Relaxed structures from a DFT study of (CH3)2NNH2 adsorbed on Ru(0001) precovered with 9.8 CO per nm²

They can include metastable forms and reference structures, such as a clean host or a free molecule. Learned potentials proposed many of the starting structures, and made any amorphous part.

A slab (C12H8N2O10Ru64), relaxed in rev-vdW-DF2 with the first 32 atoms held:
96
Lattice="10.8425 0 0 -5.4212 9.3898 0 0 0 25" pbc="T T F"
Ru 0 1.565 6
Ru 2.711 1.565 6
Ru 5.421 1.565 6
Ru 8.132 1.565 6
Ru -1.355 3.912 6
Ru 1.355 3.912 6
Ru 4.066 3.912 6
Ru 6.777 3.912 6
Ru -2.711 6.26 6
Ru 0 6.26 6
Ru 2.711 6.26 6
Ru 5.421 6.26 6
Ru -4.066 8.607 6
Ru -1.355 8.607 6
Ru 1.355 8.607 6
Ru 4.066 8.607 6
Ru 1.355 0.783 8.138
Ru 4.066 0.783 8.138
Ru 6.777 0.783 8.138
Ru 9.487 0.783 8.138
Ru 0 3.13 8.138
Ru 2.711 3.13 8.138
Ru 5.421 3.13 8.138
Ru 8.132 3.13 8.138
Ru -1.355 5.477 8.138
Ru 1.355 5.477 8.138
Ru 4.066 5.477 8.138
Ru 6.777 5.477 8.138
Ru -2.711 7.825 8.138
Ru 0 7.825 8.138
Ru 2.711 7.825 8.138
Ru 5.421 7.825 8.138
Ru -0.006 1.57 10.226
Ru 2.718 1.566 10.234
Ru 5.429 1.557 10.24
Ru 8.129 1.563 10.23
Ru -1.337 3.915 10.244
Ru 4.065 3.911 10.241
Ru 0.005 6.243 10.237
Ru 2.719 6.24 10.243
Ru -4.059 8.606 10.25
Ru 1.357 8.615 10.231
Ru 1.347 3.902 10.252
Ru 6.781 3.931 10.264
Ru -2.702 6.237 10.27
Ru 5.421 6.247 10.273
Ru -1.362 8.608 10.257
Ru 4.083 8.604 10.256
Ru 4.095 5.465 12.349
Ru -2.718 7.796 12.289
Ru 5.464 7.79 12.346
Ru 4.051 0.725 12.439
Ru 6.78 0.748 12.41
Ru 9.468 0.748 12.393
Ru 1.362 0.761 12.405
Ru 2.731 3.132 12.418
Ru 5.419 3.122 12.437
Ru 8.099 3.129 12.395
Ru -1.353 5.477 12.399
Ru 6.755 5.545 12.422
Ru -0.014 7.831 12.386
Ru 2.735 7.843 12.375
Ru -0.011 3.112 12.476
Ru 1.365 5.492 12.503
C 2.791 6.354 13.8
C -0.036 1.24 13.891
C 6.837 2.628 13.932
C 1.426 3.82 13.921
C -1.523 3.86 13.872
C 0.01 6.435 13.896
C 2.962 9.211 13.929
C -0.087 9.281 13.918
C 2.62 0.601 13.973
C 4.126 3.107 13.995
H -2.488 7.488 14.477
N 5.657 7.475 14.481
N 6.567 6.329 14.702
H 4.734 7.217 14.878
O 3.044 6.279 14.975
H 5.999 8.296 15.011
O -0.057 1.237 15.076
O 6.854 2.469 15.099
O 1.392 3.808 15.099
O -1.523 3.942 15.055
O -0.046 6.41 15.078
O 2.914 9.22 15.107
O -0.017 9.326 15.094
O 2.635 0.544 15.15
O 4.079 3.079 15.169
C -3.001 6.854 15.226
H 5.013 5.088 15.461
H -2.35 6.01 15.467
C 5.997 5.452 15.755
H 6.675 4.605 15.898
H -3.175 7.472 16.125
H 5.912 6.022 16.696

A slab (C12H8N2O10Ru64), relaxed in rev-vdW-DF2 with the first 32 atoms held:
96
Lattice="10.8425 0 0 -5.4212 9.3898 0 0 0 25" pbc="T T F"
Ru 0 1.565 6
Ru 2.711 1.565 6
Ru 5.421 1.565 6
Ru 8.132 1.565 6
Ru -1.355 3.912 6
Ru 1.355 3.912 6
Ru 4.066 3.912 6
Ru 6.777 3.912 6
Ru -2.711 6.26 6
Ru 0 6.26 6
Ru 2.711 6.26 6
Ru 5.421 6.26 6
Ru -4.066 8.607 6
Ru -1.355 8.607 6
Ru 1.355 8.607 6
Ru 4.066 8.607 6
Ru 1.355 0.783 8.138
Ru 4.066 0.783 8.138
Ru 6.777 0.783 8.138
Ru 9.487 0.783 8.138
Ru 0 3.13 8.138
Ru 2.711 3.13 8.138
Ru 5.421 3.13 8.138
Ru 8.132 3.13 8.138
Ru -1.355 5.477 8.138
Ru 1.355 5.477 8.138
Ru 4.066 5.477 8.138
Ru 6.777 5.477 8.138
Ru -2.711 7.825 8.138
Ru 0 7.825 8.138
Ru 2.711 7.825 8.138
Ru 5.421 7.825 8.138
Ru -0.003 1.56 10.246
Ru 2.714 1.561 10.239
Ru 5.438 1.571 10.232
Ru 8.154 1.569 10.238
Ru -1.341 3.915 10.249
Ru -1.348 8.594 10.244
Ru 1.36 8.602 10.229
Ru 1.362 3.905 10.257
Ru 4.076 3.903 10.279
Ru 6.787 3.923 10.259
Ru -2.693 6.251 10.267
Ru 0.001 6.267 10.255
Ru 2.716 6.251 10.25
Ru 5.439 6.261 10.277
Ru -4.068 8.601 10.251
Ru 4.085 8.61 10.269
Ru 5.405 3.113 12.348
Ru 4.071 5.469 12.297
Ru -2.737 7.819 12.314
Ru 6.78 0.746 12.366
Ru 1.356 0.793 12.373
Ru 4.081 0.819 12.39
Ru 9.485 0.773 12.412
Ru -0.043 3.127 12.399
Ru 2.76 3.144 12.441
Ru 8.104 3.147 12.397
Ru -1.392 5.455 12.352
Ru 6.769 5.521 12.415
Ru -0.004 7.822 12.443
Ru 2.722 7.786 12.404
Ru 5.468 7.798 12.368
Ru 1.368 5.46 12.455
C 0.061 6.278 13.843
C -1.418 8.684 13.771
C 4.184 2.301 13.897
C 2.168 4.355 13.996
C 6.578 0.378 14.229
C 1.513 1.053 14.242
C 7.55 3.038 14.189
C 2.747 7.383 14.242
C 9.51 0.546 14.28
C -0.431 3.272 14.258
N 5.922 7.455 14.499
H 4.4 5.33 14.585
N 6.381 6.065 14.696
H -4.135 8.066 14.763
O -1.683 8.595 14.938
O -0.16 6.188 15.01
O 4.28 2.334 15.079
O 2.223 4.352 15.174
H 5.159 7.653 15.169
O 7.336 2.957 15.33
C 5.251 5.322 15.283
H -2.493 6.632 15.275
O 6.463 0.218 15.366
O 9.553 0.4 15.431
O 1.593 1.15 15.393
O -0.587 3.363 15.398
O 2.792 7.189 15.386
H 5.545 4.289 15.467
C -3.342 6.074 15.674
H 7.804 5.045 15.876
H 4.929 5.79 16.23
H -3.683 6.542 16.615

A slab (C12H8N2O10Ru64), relaxed in rev-vdW-DF2 with the first 32 atoms held:
96
Lattice="10.8425 0 0 -5.4212 9.3898 0 0 0 25" pbc="T T F"
Ru 0 1.565 6
Ru 2.711 1.565 6
Ru 5.421 1.565 6
Ru 8.132 1.565 6
Ru -1.355 3.912 6
Ru 1.355 3.912 6
Ru 4.066 3.912 6
Ru 6.777 3.912 6
Ru -2.711 6.26 6
Ru 0 6.26 6
Ru 2.711 6.26 6
Ru 5.421 6.26 6
Ru -4.066 8.607 6
Ru -1.355 8.607 6
Ru 1.355 8.607 6
Ru 4.066 8.607 6
Ru 1.355 0.783 8.138
Ru 4.066 0.783 8.138
Ru 6.777 0.783 8.138
Ru 9.487 0.783 8.138
Ru 0 3.13 8.138
Ru 2.711 3.13 8.138
Ru 5.421 3.13 8.138
Ru 8.132 3.13 8.138
Ru -1.355 5.477 8.138
Ru 1.355 5.477 8.138
Ru 4.066 5.477 8.138
Ru 6.777 5.477 8.138
Ru -2.711 7.825 8.138
Ru 0 7.825 8.138
Ru 2.711 7.825 8.138
Ru 5.421 7.825 8.138
Ru -0.006 1.57 10.226
Ru 2.718 1.565 10.234
Ru 5.429 1.557 10.24
Ru 8.129 1.563 10.231
Ru -1.337 3.915 10.243
Ru 4.066 3.91 10.241
Ru 0.005 6.243 10.236
Ru 2.718 6.24 10.243
Ru -4.059 8.605 10.25
Ru 1.357 8.615 10.23
Ru 1.347 3.902 10.252
Ru 6.781 3.931 10.264
Ru -2.703 6.237 10.269
Ru 5.421 6.246 10.274
Ru -1.362 8.608 10.258
Ru 4.083 8.603 10.256
Ru 4.095 5.465 12.348
Ru -2.719 7.794 12.29
Ru 5.464 7.788 12.346
Ru 4.05 0.724 12.442
Ru 6.781 0.748 12.409
Ru 9.468 0.747 12.393
Ru 1.362 0.759 12.404
Ru 2.733 3.13 12.416
Ru 5.418 3.119 12.438
Ru 8.1 3.128 12.395
Ru -1.352 5.475 12.402
Ru 6.753 5.543 12.422
Ru -0.014 7.83 12.386
Ru 2.734 7.842 12.375
Ru -0.01 3.11 12.474
Ru 1.365 5.49 12.5
C 2.783 6.354 13.8
C -0.036 1.243 13.89
C 6.838 2.624 13.931
C 1.43 3.817 13.918
C -1.529 3.871 13.873
C -0.012 6.429 13.894
C 2.966 9.209 13.929
C -0.085 9.275 13.919
C 2.614 0.569 13.97
C 4.123 3.075 13.997
H -2.491 7.462 14.505
N 5.656 7.47 14.482
N 6.556 6.316 14.702
H 4.732 7.219 14.88
O 3.035 6.278 14.974
H 6.008 8.288 15.01
O 2.627 0.501 15.147
O -0.055 1.242 15.075
O 6.857 2.464 15.098
O 1.395 3.807 15.097
O -1.522 3.935 15.057
O -0.052 6.405 15.077
O 2.917 9.218 15.107
O -0.016 9.323 15.094
O 4.076 3.036 15.17
C -3.013 6.826 15.243
H 4.984 5.082 15.439
H -2.371 5.976 15.483
C 5.968 5.436 15.745
H 6.638 4.584 15.892
H -3.192 7.436 16.146
H 5.878 6.003 16.687

A slab (C12H8N2O10Ru64), relaxed in rev-vdW-DF2 with the first 32 atoms held:
96
Lattice="10.8425 0 0 -5.4212 9.3898 0 0 0 25" pbc="T T F"
Ru 0 1.565 6
Ru 2.711 1.565 6
Ru 5.421 1.565 6
Ru 8.132 1.565 6
Ru -1.355 3.912 6
Ru 1.355 3.912 6
Ru 4.066 3.912 6
Ru 6.777 3.912 6
Ru -2.711 6.26 6
Ru 0 6.26 6
Ru 2.711 6.26 6
Ru 5.421 6.26 6
Ru -4.066 8.607 6
Ru -1.355 8.607 6
Ru 1.355 8.607 6
Ru 4.066 8.607 6
Ru 1.355 0.783 8.138
Ru 4.066 0.783 8.138
Ru 6.777 0.783 8.138
Ru 9.487 0.783 8.138
Ru 0 3.13 8.138
Ru 2.711 3.13 8.138
Ru 5.421 3.13 8.138
Ru 8.132 3.13 8.138
Ru -1.355 5.477 8.138
Ru 1.355 5.477 8.138
Ru 4.066 5.477 8.138
Ru 6.777 5.477 8.138
Ru -2.711 7.825 8.138
Ru 0 7.825 8.138
Ru 2.711 7.825 8.138
Ru 5.421 7.825 8.138
Ru -0.003 1.56 10.246
Ru 2.714 1.561 10.239
Ru 5.438 1.571 10.232
Ru 8.154 1.569 10.238
Ru -1.34 3.915 10.249
Ru 2.716 6.251 10.25
Ru -1.348 8.594 10.244
Ru 1.36 8.602 10.229
Ru 1.362 3.905 10.257
Ru 4.076 3.903 10.278
Ru 6.787 3.923 10.259
Ru -2.693 6.251 10.267
Ru 0.001 6.267 10.255
Ru 5.439 6.26 10.277
Ru -4.068 8.601 10.251
Ru 4.085 8.61 10.269
Ru 5.405 3.112 12.348
Ru 4.071 5.469 12.297
Ru -2.737 7.819 12.314
Ru 6.78 0.746 12.366
Ru 1.356 0.793 12.373
Ru 4.08 0.819 12.39
Ru 9.484 0.773 12.412
Ru -0.043 3.127 12.4
Ru 2.759 3.144 12.44
Ru 8.103 3.147 12.396
Ru -1.392 5.455 12.352
Ru 6.769 5.521 12.414
Ru -0.004 7.821 12.443
Ru 2.722 7.786 12.405
Ru 5.467 7.798 12.368
Ru 1.368 5.459 12.455
C 0.059 6.276 13.842
C -1.419 8.684 13.771
C 4.188 2.301 13.898
C 2.167 4.354 13.996
C 6.578 0.378 14.229
C 1.513 1.053 14.242
C 7.547 3.037 14.187
C 2.745 7.382 14.242
C 9.51 0.544 14.28
C -0.432 3.27 14.258
N 5.921 7.454 14.499
H 4.399 5.332 14.583
N 6.379 6.065 14.696
H -4.136 8.065 14.764
O -1.681 8.595 14.938
O -0.161 6.187 15.01
O 4.28 2.334 15.08
O 2.221 4.35 15.174
H 5.157 7.652 15.168
O 7.334 2.955 15.329
C 5.25 5.321 15.282
H -2.495 6.632 15.276
O 6.464 0.217 15.366
O 9.553 0.398 15.43
O 1.594 1.149 15.393
O -0.589 3.361 15.398
O 2.789 7.187 15.386
H 5.543 4.288 15.464
C -3.343 6.072 15.673
H 7.804 5.043 15.871
H 4.928 5.789 16.23
H -3.685 6.535 16.616

A slab (C12H8N2O10Ru64), relaxed in rev-vdW-DF2 with the first 32 atoms held:
96
Lattice="10.8425 0 0 -5.4212 9.3898 0 0 0 25" pbc="T T F"
Ru 0 1.565 6
Ru 2.711 1.565 6
Ru 5.421 1.565 6
Ru 8.132 1.565 6
Ru -1.355 3.912 6
Ru 1.355 3.912 6
Ru 4.066 3.912 6
Ru 6.777 3.912 6
Ru -2.711 6.26 6
Ru 0 6.26 6
Ru 2.711 6.26 6
Ru 5.421 6.26 6
Ru -4.066 8.607 6
Ru -1.355 8.607 6
Ru 1.355 8.607 6
Ru 4.066 8.607 6
Ru 1.355 0.783 8.138
Ru 4.066 0.783 8.138
Ru 6.777 0.783 8.138
Ru 9.487 0.783 8.138
Ru 0 3.13 8.138
Ru 2.711 3.13 8.138
Ru 5.421 3.13 8.138
Ru 8.132 3.13 8.138
Ru -1.355 5.477 8.138
Ru 1.355 5.477 8.138
Ru 4.066 5.477 8.138
Ru 6.777 5.477 8.138
Ru -2.711 7.825 8.138
Ru 0 7.825 8.138
Ru 2.711 7.825 8.138
Ru 5.421 7.825 8.138
Ru 5.417 1.563 10.243
Ru 1.358 3.907 10.24
Ru 4.075 3.9 10.232
Ru 6.789 3.909 10.239
Ru -2.715 6.265 10.245
Ru 2.703 6.267 10.237
Ru 5.444 6.26 10.237
Ru -1.346 8.602 10.229
Ru 1.358 8.594 10.247
Ru 4.069 8.61 10.249
Ru 0.009 1.555 10.297
Ru 2.712 1.557 10.274
Ru 8.151 1.57 10.254
Ru -1.347 3.894 10.253
Ru 0.009 6.264 10.251
Ru -4.056 8.614 10.277
Ru 4.071 5.48 12.33
Ru 1.334 0.805 12.421
Ru 4.071 0.806 12.4
Ru 6.806 0.786 12.367
Ru 9.486 0.807 12.366
Ru -0.025 3.115 12.36
Ru 2.742 3.123 12.39
Ru 5.407 3.114 12.422
Ru 8.162 3.112 12.352
Ru -1.363 5.444 12.37
Ru 1.362 5.508 12.422
Ru 6.785 5.484 12.405
Ru -2.731 7.806 12.407
Ru 0.023 7.814 12.435
Ru 2.694 7.81 12.379
Ru 5.45 7.803 12.428
C 6.702 3.917 13.843
C 1.482 3.985 13.807
C 4.102 8.461 13.822
C -1.341 8.592 13.842
C 4.126 2.341 13.918
C -4.075 7.15 13.931
C 1.172 6.97 13.965
C 6.846 0.783 14.277
C -1.38 5.356 14.279
C 4.077 5.47 14.252
N 1.487 0.958 14.763
H -0.93 1.945 14.829
H 1.837 1.919 14.911
H 2.271 0.321 14.97
O 6.878 3.848 15.015
O 1.382 3.884 14.997
O 3.95 8.516 14.998
O -1.421 8.643 15.036
O 4.083 2.335 15.105
O 1.268 6.996 15.139
O -4.052 7.066 15.112
O 6.857 0.781 15.427
O -1.382 5.314 15.429
O 4.083 5.459 15.401
N 0.48 0.679 15.713
C -0.523 1.707 15.834
H -0.13 2.647 16.263
H 9.505 1.322 16.459
H -3.739 8.712 16.779
C 0.983 0.143 16.972
H 5.55 9.137 17.536
H 1.489 0.926 17.571

A slab (C10O10Ru64), relaxed in rev-vdW-DF2 with the first 32 atoms held:
84
Lattice="10.8425 0 0 -5.4212 9.3898 0 0 0 25" pbc="T T F"
Ru 0 1.565 6
Ru 2.711 1.565 6
Ru 5.421 1.565 6
Ru 8.132 1.565 6
Ru -1.355 3.912 6
Ru 1.355 3.912 6
Ru 4.066 3.912 6
Ru 6.777 3.912 6
Ru -2.711 6.26 6
Ru 0 6.26 6
Ru 2.711 6.26 6
Ru 5.421 6.26 6
Ru -4.066 8.607 6
Ru -1.355 8.607 6
Ru 1.355 8.607 6
Ru 4.066 8.607 6
Ru 1.355 0.783 8.138
Ru 4.066 0.783 8.138
Ru 6.777 0.783 8.138
Ru 9.487 0.783 8.138
Ru 0 3.13 8.138
Ru 2.711 3.13 8.138
Ru 5.421 3.13 8.138
Ru 8.132 3.13 8.138
Ru -1.355 5.477 8.138
Ru 1.355 5.477 8.138
Ru 4.066 5.477 8.138
Ru 6.777 5.477 8.138
Ru -2.711 7.825 8.138
Ru 0 7.825 8.138
Ru 2.711 7.825 8.138
Ru 5.421 7.825 8.138
Ru 0.005 1.564 10.225
Ru 2.717 1.561 10.232
Ru 5.431 1.559 10.23
Ru 8.139 1.566 10.23
Ru 1.351 3.901 10.243
Ru 4.065 3.895 10.232
Ru 6.792 3.9 10.243
Ru -4.067 8.606 10.242
Ru 1.357 8.605 10.228
Ru 4.072 8.605 10.249
Ru -1.359 3.887 10.252
Ru -2.707 6.256 10.251
Ru -0.001 6.254 10.274
Ru 2.72 6.253 10.278
Ru 5.419 6.25 10.281
Ru -1.348 8.608 10.264
Ru 1.375 5.525 12.338
Ru 6.778 5.53 12.335
Ru -2.753 7.787 12.341
Ru 2.697 7.792 12.346
Ru 1.352 0.73 12.415
Ru 4.059 0.738 12.441
Ru 6.767 0.723 12.422
Ru 9.484 0.78 12.438
Ru 0.007 3.143 12.443
Ru 2.733 3.148 12.428
Ru 5.389 3.15 12.427
Ru -1.355 5.51 12.423
Ru 4.066 5.514 12.353
Ru 0.017 7.785 12.388
Ru 5.414 7.783 12.368
Ru 8.116 3.15 12.455
C 1.458 3.856 13.844
C 6.673 3.865 13.845
C 2.65 0.149 13.914
C -1.369 3.89 13.893
C 4.127 6.935 13.861
C 5.502 0.308 13.965
C 0.016 0.948 13.98
C 8.148 0.951 13.982
C 4.056 2.993 14.01
C -0.936 6.685 13.995
O 1.429 4.235 14.965
O 6.682 4.244 14.966
O 4.06 7.043 15.033
O 5.451 0.206 15.13
O 0.053 1.037 15.148
O 8.108 1.038 15.15
O -1.363 3.858 15.072
O -2.759 9.3 15.064
O 4.055 2.942 15.18
O -0.918 6.834 15.154
